formula; symmetry; case; theory; remark; result
one Br atom interacting with a free-standing 1H-WS2 monolayer containing one V_S on its top face; -; saddle-point configuration for penetration; r²SCAN+rVV10; bonds of the sheet break open; "height above the sheet's mid-plane -0.83 Å; Bader net charge Q_Br -0.37 e; magnetic moment in the PAW sphere of Br 0.00 μB; minimum Br(guest)–W(sheet) distance 2.43 Å; maximum displacement magnitude u_max among sheet atoms 1.54 Å; distortion energy of the sheet 8.39 eV"
monoclinic (P21/c) HfO2 with Mg on 3.12% of the cation sites and compensating vacancies on 1.56% of the O sites; -; clamped to the polar phase's (111) plane at -3% biaxial strain, in its own lowest orientation, one quasi-random Hf31MgO63 cell; r2SCAN; "not checked against measurements; the monoclinic phase is strongly distorted"; "shortest pseudocubic lattice parameter 5.018 Å; length of the middle pseudocubic axis 5.138 Å; largest of the three pseudocubic cell lengths 5.332 Å"
a-Al2O3 (7.2 OH/nm²); -; "reaction O-H* + MoCl5 → O-MoCl4* + HCl at a full inhibitor layer of bis(dimethylamino)dimethylsilane (bound by SiMe2(NMe2)2 + H* → SiC4H12N* + C2H7N; 1.8 per nm²), cell footprint 1.11 nm², gas pressure set to 10 Pa"; transition-state theory on optB88-vdW//r²SCAN+rVV10; "not checked against measurements; from a constrained structure, not a true saddle; one patch of a glass that a learned potential made; the slab has a lower form; the top may be a constrained point on the way into the layer; with estimated vibrations"; "log10 of the site-normalised net rate (s⁻¹) at 250 °C, parallel reactions not considered 3.0; log10 of the site-normalised net rate (s⁻¹) at 400 °C, parallel reactions not considered 2.2; log10 of the site-normalised net rate (s⁻¹) at 550 °C, parallel reactions not considered 1.7"
rutile (TiO2); -; platinum dopant on a titanium site; r2SCAN; -; "nearest-neighbor Pt-O distance (charge state -1) 2.02 Å; off-centre displacement of the Pt atom at charge -1 0.00 Å; nearest-neighbor Pt-O distance (charge state -2) 2.03 Å; off-centre displacement of the Pt atom at charge -2 0.01 Å"
slab model of the orthorhombic Pca21 Hf0.5Zr0.5O2 (110) surface (free-standing, 8 cation layers); -; polar axis along c, alternating Hf and Zr planes, 1 HF adsorbed per 37 Å² surface cell on each side; r²SCAN+rVV10; not checked against measurements; "cation-plane spacing d(1–2), numbered from the outermost plane, mean of top and bottom 1.457 Å; cation-plane spacing d(2–3), numbered from the outermost plane, mean of top and bottom 2.127 Å; cation-plane spacing d(3–4), numbered from the outermost plane, mean of top and bottom 1.547 Å; cation-plane spacing d(4–5), numbered from the outermost plane, mean of top and bottom 2.079 Å"
thermal atomic layer deposition of Mo on Mo(110) from MoO2F2 and N2H4, with MoO2F2 dosed first; -; doses: 10 Pa for 2 s then 100 Pa for 10 s, with 5 s purges; a mean-field microkinetic model on rev-vdW-DF2 (worse than guessing on published processes); "this model missed its lab check; saturation is unsure, as dense layers rebuild the surface; no growth of Mo, with solid MoN favoured; that may be false, as this functional puts deposition too far uphill; not yet steady"; net growth per cycle (GPC) of Mo at 100 °C 0.00 atoms/nm²
initial complex formed between WOF4 and N2H4 in the gas phase before protolytic cleavage to WO(NH2NH)F3 and HF; -; spin singlet; r²SCAN-D4//ωB97X-D3(BJ); not checked against measurements; ΔH_298 with respect to the isolated reactants -109.8 kJ/mol
low-density amorphous InGaZnO4 (4.75 g/cm³); -; "O atom (bonded to 2 In and 1 Zn; 3.81 Å from the defect) at an O vacancy holding two H (charge +2; as one H on metal and a hydroxyl; the missing O was bonded to 2 In, 1 Ga and 1 Zn; nearest metals Ga at 1.9 Å, In at 2.2 Å, In at 2.6 Å, Zn at 2.6 Å and Zn at 3.5 Å)"; r2SCAN; "not checked against measurements; a learned potential made the glass; without the cell's charged background, about 0.2 eV higher per unit of positive charge; with the core hole its sign may differ"; "initial-state O 1s binding energy relative to the average for oxygen in the defect-free film 0.15 eV; initial-state contribution to the O 1s binding energy shift, referenced to the same atom with no defect present 0.29 eV"
monoclinic ZrO2; P21/c, monoclinic; titanium dopant on a zirconium site, q = 0; r2SCAN; -; "3-atom average of the Zr net atomic charge (Bader) at 3.5 Å from the defect center 2.66 e; QTAIM charge of a single Zr atom 3.6 Å away from the defect centre 2.66 e; QTAIM charge of a single O atom 3.7 Å away from the defect centre -1.30 e; QTAIM charge of a single Zr atom 3.8 Å away from the defect centre 2.66 e; QTAIM charge of a single O atom 4.4 Å away from the defect centre -1.36 e; QTAIM charge of a single O atom 5.4 Å away from the defect centre -1.30 e"
the transition state of the gas-phase reaction HfI4 + SiH(OSiH3)3 → Hf(Si(OSiH3)3)I3 + HI; -; "singlet path; second reactant: a molecular model of a hydride; surface modeled: silica"; ωB97X-D3(BJ); another of the model's groups binds in the highest saddle, which may lie too low; "Hf···I separation in the bond undergoing cleavage 3.04 Å; Mayer bond order for the Hf-I bond being cleaved 0.45; H···Si separation in the bond undergoing cleavage 2.31 Å; Mayer bond order for the H-Si bond being cleaved 0.04; length of the developing hafnium–silicon bond 2.65 Å; Mayer bond order of the forming Hf-Si bond 0.80"
bare NiAl(110); -; "surface Ni atom (bonded to 6 Al and 4 Ni, and to O of the adsorbate; 0.2 Å below the adsorbate-free surface's top heavy atom) beside intact adsorbed OH, coverage 1.08 per nm²"; RPBE ΔSCF on r²SCAN+rVV10 geometries; its lab check passed, but had no case like this; "Ni 2p3/2 BE (vs. EF, one-point calibration to experiment) 852.28 eV; Ni 2p3/2 chemical shift referenced to the substrate's own Ni 2p3/2 line -0.59 eV"
(Ca, Ge) co-doped layered hexagonal GaN with 16.7% Ca and 16.7% Ge on the cation sites, layers held flat; -; 0 GPa, Ga32Ca8Ge8N48 quasirandom supercell, single configuration; LDA; the same calculation in HSE06 missed its lab check; calculated Eg (counting any defect levels) 0.9 eV